Simulation summary

- the reaction SiCl2* → SiCl* + Cl* on Si-terminated Mo3Si(110) precovered with 11.8 O per nm², 1.35 nm² cell: harmonic transition-state theory on rev-vdW-DF2 (remark: this method missed its lab check on clean surfaces' barriers; the layer has a lower arrangement that the search missed; the saddle has no imaginary mode on a rigid slab; the surface itself rearranges; the layer rearranges into a higher form than its reference, and a lower one may exist; any barrier to entering the layer is left out) log10 of the reactive sticking probability at 300 °C, assuming no blocking by the layer 0.0
- monoclinic ZrO2 (P21/c), vanadium (V, which isn't a vacancy) on Zr's site, net spin 1 μB at charge 0 and 2 μB at charge -1: HISS + one-dimensional multiphonon theory with HSE06 coupling (remark: the carrier changes its orbital on the way; from an extrapolated curve; such values missed their lab check badly, and real capture can be far faster) direct nonradiative multiphonon electron capture cross section at T = 300 K, initial charge state 0 2.5e-21 cm²
- amorphous multicomponent oxide with In, Ga and Zn cations in a mole ratio of 2:1:1, O atom (bonded to 1 In and 2 Ga; 2.72 Å from the defect) at an O vacancy with one H 3.4 Å away (charge -1; as H on metal; the missing O was bonded to 3 In and 1 Zn; the metals nearest to the vacant site are Ga at 1.6 Å, In at 1.7 Å, In at 2.4 Å, Zn at 3.0 Å and In at 3.6 Å): HSE06 on r²SCAN geometries (remark: such values missed their lab check; a learned potential made the glass; metals trap two of the electrons, and in HSE06 such forms are almost never as stable as charge +1) C_Q(¹⁷O) 4.95 MHz
- Ge(001)-(2×1) with all other surface sites capped by H, reaction CH3* + H* → CH4(g) (recombinative desorption) at facing atoms of two dimer rows (Ge-CH3 and Sn-H), surface supercell of 2.56 nm²: r²SCAN+rVV10 E_ZPE(TS) − E_ZPE(initial state) -0.05 eV, zero-point vibrational contribution to the energy of reaction to the separated products 0.04 eV
- cubic Y₂O₃, Ni dopant on an Y site (Ni_Y), Y sublattice position coordinated by 6 O atoms, mean separation 2.28 Å, total spin magnetization 1 μB (charge state +2), 0 μB (charge state +1), metastable state of the +2 defect: HISS (remark: the same atoms are lower as another defect; the host itself traps this carrier about as well; this method missed its lab check) ε(+1/+2) − E_v 0.71 eV, E_c − ε(+1/+2) 5.72 eV
- CoSi₂ (Fm-3m, No. 225), Ni on Co's site near Co on Si's site: r²SCAN (remark: not checked against measurements) formation energy relative to that of Ni on Si's site -0.29 eV
- reaction HfCpCl* → HfCl* + (Cp)* on Si-terminated HfSi(210) (axes b < c < a): RPBE//rev-vdW-DF2 (remark: this method puts whole depositions too far uphill) reaction energy with each species adsorbed separately 1.54 eV
- antipolar Pbca phase of ZrO₂ with Ca substituted on 6.25% of the cation sites and 3.12% of the O sites vacant for charge compensation, in-plane lattice fixed to the polar phase's (001) plane at +2% biaxial strain, most stable orientation of this phase, one Zr₃₀Ca₂O₆₂ special quasirandom structure: GGA-PBEsol (remark: not checked against measurements) calculated energy band gap (counting any defect levels) 3.58 eV